First-principles data

Compound & Space group & System & Method & Remark & Result \\
\hline
ScS & P-6m2 & on the lattice of ScSe & DFT (r2SCAN) & - & mean nearest-neighbor separation 2.765 Å; average of the 6 shortest interatomic distances from the S site 2.765 Å \\
RbNa4AuP2 & R-3m & - & HSE03 & - & effective mass of electrons 0.52 m_e \\
Ba2YO4 (barium yttrium oxide) & I4/mmm, #139 & - & DFT-PBEsol & - & bulk modulus B0 88 GPa \\
LaYO4 (lanthanum yttrium oxide) & P1, #1 & - & HSE06+BSE & doubtful & electron–hole binding energy of the lowest direct excitonic state 1.532 eV; optical gap (lowest bright exciton) 3.589 eV; index of refraction at 589 nm (excitons included) 2.002 \\
Pb5ZnSe2Te4 & P3m1, #156 & - & hybrid DFT (HSE06) & - & theoretical minimum direct energy gap 1.452 eV; harmonic mean of the directional hole effective masses 0.668 m_e \\
InSb3SeTe5 & Pm & - & B1WC & - & theoretical minimum direct energy gap 0.933 eV \\
ZrPd2Zn3 intermetallic & P4mm, #99 & - & DFT (r2SCAN) & - & density of states within about 0.4 eV of the Fermi energy 0.556 states/eV per atom; highest Γ-point phonon frequency of the simulation cell 205.6 cm-1 \\
Ge2Si3 & Cm, #8 & - & DFT (LDA) & doubtful: it includes the strain energy of another functional's geometry & formation energy 0.01 eV per atom \\
Ba3InO (barium indium oxide) & Pm-3m, #221 & - & DFT (r2SCAN) & - & bulk modulus B0 35 GPa \\
rock-salt magnesium selenide & Fm-3m, #225 & -1% uniaxial strain along [111] & PBEsol+D3 & - & elastic strain energy 0.751 meV atom⁻¹; σ (uniaxial, tension positive) -1.114 GPa \\
AlNH2 & P3m1 & - & HLE16 & - & theoretical E_gap 5.69 eV \\
ZnInAlTe4 (zinc indium aluminum telluride) & I-4, #82 & - & DFT (r2SCAN) & - & lowest Γ-point phonon frequency excluding acoustic modes (imaginary reported as negative) 57.31 cm-1; κl,avg (300 K) 4.624 W/(m·K); κL (⊥ c, 300 K) 4.247 W/(m·K); c-axis κ_lat at 300 K 5.377 W/(m·K); isotopically pure lattice thermal conductivity κ_pure at 300 K, averaged over x, y and z 4.704 W/(m·K) \\